Computed values

Formula; Symmetry; Case; Functional; Remark; Result
MgSiO3 in non-crystalline form; -; reaction Si-O + H2 → Si-H + H-O of one molecule with one Si-O bond, at the TS, attacked Si[4O] on a representative 1.68 Å bond, leaving O[2Si, 1Mg] at 90° and 154° to the bond; r2SCAN+rVV10; a learned potential made the glass; "magnitude of the imaginary frequency with all other glass atoms fixed 542 1/cm; distance between the attacked Si and the leaving O 2.45 angstrom; interatomic distance from the attacked Si center to the attacking H of the reacting molecule 1.70 angstrom; H(attacking)–H(transferred) distance 0.85 angstrom; distance between the leaving O and the transferred H 1.46 angstrom"
clean (110)-oriented NiAl surface; -; "surface Ni atom (bonded to 6 Al and 4 Ni, and to Nb of the adsorbate; 0.2 Å below the adsorbate-free surface's top heavy atom) beside intact adsorbed NbCl5, surface concentration Γ = 1.08 nm⁻²"; PBEsol ΔSCF on r2SCAN+rVV10 geometries; its lab check passed, but had no case like this; "BE(Ni 2p3/2) relative to the Fermi edge with single-line experimental calibration 853.18 eV; EB(Ni 2p3/2) − EB(substrate Ni 2p3/2) 0.31 eV"
Nb4N3; I4/mmm, no. 139; platinum diffusion via vacancies, occupying the Nb lattice site, associated with a missing Nb atom; optB86b-vdW on r2SCAN geometries; "not checked against measurements; activation energies built on it missed their lab check"; "in-plane migration barrier, (001) plane 3.52 eV; upper bound on the barrier to 3D long-range migration, Em 4.05 eV; peak energy of the highest impurity–vacancy exchange step, measured from the most strongly bound impurity–vacancy pair 1.73 eV"
gas-phase reaction Ta(NtBu)(NMe2)3 + NH3 → Ta(NtBu)(NH2)(NMe2)2 + HNMe2; -; -; r2SCAN-D4//PBE0-D3(BJ); not checked against measurements; ΔH(298 K) of reaction 9.9 kJ mol⁻¹
Si-Si bond of the SiGe cluster model SiF3-Si(SiH3)2GeH3 undergoing oxidation by HO2⁻ in aqueous solution; -; +3 explicit H₂O, c(etchant) = 1 mol/L, stepwise oxidation, alternative to the most favorable path found; ωB97M-V/C-PCM//B3LYP-D4; "this method missed its lab check; rough, as a constrained structure stands in for a saddle"; maximum Gibbs energy rise from the reactants or any minimum to a later transition state at 25 °C 86.7 kJ mol⁻¹
HfO2; -; recoiling O atom, monoclinic baddeleyite structure, axes a < b < c, β = 99°, bonded to 3 Hf, 192-atom cell at 0 K, kicked about 3° off [010], 40° from pointing at a bonded neighbour, on a line that passes 1.2 Å from the O atom 2.5 Å ahead; r2SCAN molecular dynamics; -; "maximum displacement of the primary knock-on atom after a recoil of 11.9 eV 2.13 angstrom; maximum displacement of the primary knock-on atom after a recoil of 14.3 eV 2.40 angstrom; maximum displacement of the primary knock-on atom after a recoil of 17.2 eV 2.69 angstrom; maximum displacement of the primary knock-on atom after a recoil of 20.6 eV 3.35 angstrom; maximum displacement of the primary knock-on atom after a recoil of 22.6 eV 4.26 angstrom; maximum displacement of the primary knock-on atom after a recoil of 24.8 eV 4.61 angstrom"
WC; P-6m2; Ga migration by the vacancy mechanism, on W's site, paired with a vacancy of W; RPBE on r2SCAN geometries; not checked against measurements; solute–vacancy binding energy (positive = attractive) 0.64 eV
Si on Se's site in free-standing monolayer 1T-ZrSe2; -; -; dielectric-dependent range-separated hybrid r2SCAN; "a shallow level, mostly set by the cell's size; depends on the cell's size; a charge is only barely stable; such values missed their lab check"; "(+1/+2) double donor level above the valence band 1.06 eV; (+1/+2) double donor level below the conduction band 0.76 eV; absolute (+2/+1) transition level (vacuum level = 0) -5.44 eV"
the reaction Ni(CH2CHCH2)2* → Ni(CH2CHCH2)(CH2CHCH)* + H* on Al-terminated Ni2Al3(10-11); -; -; optB88-vdW//rev-vdW-DF2; the same calculation in rev-vdW-DF2 missed its lab check; "activation energy from the adsorbed reactant 0.82 eV; apparent activation energy relative to the gas-phase reactant -2.66 eV"
Nb (niobium); Im-3m, no. 229; free-standing (110) slab, 1.17 nm thick,, 5 layers of atoms, upper face decorated with ordered oxygen adatoms (6.4 nm⁻²), J ∥ [1-1-1], T = 300 K; r2SCAN meta-GGA; not checked against measurements; "ballistic Landauer conductance per width 16.2 G₀/nm; area-specific ballistic conductance G_bal/A 1.07 ×10¹⁵ S/m²; ballistic G/A as a fraction of the bulk value 0.577; relative conductivity σ/σ_bulk (constant-τ approximation, same τ for both) 0.349; ballistic conductance ratio G/G_clean (same crystallographic direction) 0.781"
amorphous mixed oxide of indium, gallium and zinc in the atomic proportions 1:3:2; -; "O atom (bonded to 2 Ga and 1 Zn; 3.46 Å from the defect) at interstitial H (charge +1; as a hydroxyl; nearest metals Zn at 2.5 Å, Zn at 2.5 Å, In at 2.6 Å, In at 2.7 Å and In at 2.8 Å)"; LAK on r2SCAN geometries; "such values missed their lab check; a learned potential made the glass"; oxygen-17 quadrupolar coupling C_Q 5.75 MHz
quartz-type germania; -; V_O–H_i, charge -1, C2 symmetry, local vibrational mode: the highest of 4, mainly a stretch of O-H; HSE06 at r2SCAN's lattice; the structure may be metastable in r2SCAN; harmonic wavenumber 3762 1/cm
zero-bias junction of FE Hf0.5Zr0.5O2(001) (Pca2_1) with O-terminated RuO2(100) on both sides; -; 8 cation planes thick, ordered alloy, rutile RuO2 strained to fit the film, abrupt single-domain model, polarization counted from cubic fluorite, with 1/2 H added for each outermost cation at its top interface, polarized toward the top interface; PBEsol on r2SCAN+rVV10 geometries; "not checked against measurements; an electrode reconstructed; sensitive to spin"; out-of-plane electric field in the film (negative when opposite to the polarization) -6.9 MV/cm
polar orthorhombic (Pca21) ZrO2 with Lu on 6.25% of the cation sites and compensating vacancies on 1.56% of the O sites; -; (001) film at 0% biaxial strain, one quasi-random Zr30Lu2O63 cell, uniform polarization reversal with the polar and spacer layers swapping roles; r2SCAN+rVV10; not checked against measurements; "polarization reversal barrier 35.3 meV per formula unit; energy of the polarization-reversed state with respect to the starting state, for a fixed dopant arrangement 13.8 meV per formula unit; half the switched polarization along c 48.5 μC cm⁻²"
α-cristobalite SiO2(101) slab bearing 4.9 single silanols (≡Si-OH) per square nanometer of surface; -; "band of the Si-O stretch of OH bonded to Si (mixed with the bend of OH bonded to Si; motion of the slab's own bonds; the higher in wavenumber of 2 such; 4 modes per cell) at the reacting site after the step O-H* + Si(nPr)(OMe)3 → O-Si(nPr)(OMe)2* + MeOH, simulation cell of 1.6 nm²"; rev-vdW-DF2; the product may have lower forms; avg. bond length (stretching bonds) 1.632 angstrom
(OH + H)/Si0.5Ge0.5(100) (Si–OH and Ge–H on each dimer, alternate sides of the row); -; "N atom (in N2, which has no bond to the surface; bonded to N; accepting an H bond from O; one of 2 alike) of reacted N2O (split into N2 (with no bond to the surface) and O (on Si)), surface concentration Γ = 0.82 nm⁻²"; r2SCAN+rVV10; "one random arrangement of the alloy; other products may be lower"; "N-N bond distance 1.09 angstrom; H···A hydrogen-bond length (accepted from O) 2.19 angstrom; height above the topmost non-hydrogen atom of the adsorbate-free surface 1.1 angstrom"
amorphous mixed oxide of indium, gallium and zinc in the atomic proportions 1:3:6; -; O atom (bonded to 2 Ga and 1 Zn at 1.86 to 1.90 Å), quenched sample no. 5, free of defects; r2SCAN meta-GGA; "such values missed their lab check; a learned potential made the glass"; "oxygen-17 quadrupolar coupling C_Q 4.83 MHz; asymmetry parameter η of the electric field gradient tensor 0.35"
amorphous ternary oxide containing indium and gallium in a mole ratio of 1 to 2; -; "Ga atom (bonded to 4 O; 3.87 Å from the defect) at interstitial H (charge -1; as a hydroxyl; nearest metals Ga at 2.3 Å, Ga at 2.4 Å, Ga at 2.6 Å, Ga at 3.0 Å and In at 3.3 Å)"; HSE06 on r2SCAN geometries; "such values missed their lab check; a learned potential made the glass; metals trap two of the electrons, and in HSE06 such forms are almost never as stable as charge +1"; ⁷¹Ga quadrupole coupling C_Q (eQV_zz/h) 9.8 MHz
monoclinic ZrO2; P21/c; La on Zr's site next to Si on Zr's site, charge -1, C1 symmetry, local vibrational mode: the highest of 3, mainly a stretch of O-Si; r2SCAN meta-GGA; its lab check passed, but had no case like this; "harmonic wavenumber 955 1/cm; ω_harm (defect ²⁸Si → ³⁰Si) 950 1/cm; ¹⁸O-labelled mode wavenumber in the harmonic approximation (label replacing one ¹⁶O at 1.62 Å from the Si of the defect) 918 1/cm"
sublimation Hf2(acac)2(OiPr)6(s) → Hf2(acac)2(OiPr)6(g); -; molecular crystal, P-1, Z = 1 per primitive cell, hypothetical packing taken from the Zr analogue; r2SCAN-D4//rev-vdW-DF2; the same calculation in rev-vdW-DF2 missed its lab check on differences between like compounds; "ΔE_sub (static, no vibrations) 144.1 kJ mol⁻¹; enthalpy of sublimation at 298 K 141.8 kJ mol⁻¹; D4 term of the sublimation energy excluding zero-point and thermal effects 106.4 kJ mol⁻¹"
4H-silicon carbide; -; F_C–Sc_Si, 4H polytype, charge -1, spin 1/2, on the hexagonal site of Si and the quasi-cubic site of C, about Cs symmetry, nucleus: C with 4 Si at 1.88 to 1.94 Å, 3.46 Å from the atom with the most spin, mean of 2 alike; HSE06 hybrid DFT; -; "smallest-magnitude principal value of the ¹³C hyperfine tensor 38.0 MHz; principal ¹³C hyperfine coupling constant of intermediate magnitude 38.4 MHz; ¹³C hyperfine principal value Azz (largest in magnitude) 48.7 MHz; core-polarization contribution to the ¹³C isotropic hyperfine coupling constant -2.52 MHz"
hydroxylated α-Al2O3(0001) surface with 15.3 bridging OH groups per nm²; -; "band of the Al-O stretch of OH bonded to two Al and Mo (mixed with the Al-O stretch of O bonded to two Al and Mo; one mode per cell) at the reacting site after the step O-H* + O-MoF5* → (O)2MoF4* + HF (earlier: MoF6 binds at O-H and loses F as HF), simulation cell of 1.4 nm²"; r2SCAN+rVV10; the product may have lower forms; "avg. bond length (stretching bonds) 1.836 angstrom; bond-parallel Cartesian force constant k∥ between the two bonded atoms 9.4 eV/Å²"
amorphous In-Ga-Zn oxide (In:Ga:Zn = 1:4:1); -; "Ga atom (bonded to 4 O; 3.74 Å from the defect) at an O vacancy (charge 0; the missing O was bonded to 1 In, 1 Ga and 1 Zn; nearest metals Ga at 1.5 Å, In at 1.6 Å, Zn at 2.2 Å, Ga at 3.3 Å and Ga at 3.6 Å)"; LAK on r2SCAN geometries; "such values missed their lab check; a learned potential made the glass"; ⁷¹Ga quadrupole coupling C_Q (eQV_zz/h) 15.8 MHz
single boron atom on the (100) face of rhodium; -; -; r2SCAN+rVV10; "not checked against measurements; the program warned about an electronic state"; energy of adsorption from the free atom (negative for stable adsorption) -7.721 eV